* Zr6AlGaP (P-6): optB88-vdW (remark: doubtful: it includes the strain energy of another functional's geometry) energy relative to the composition-weighted average of Zr6Al2P and Zr6Ga2P in their P-62m forms -0.258 meV per atom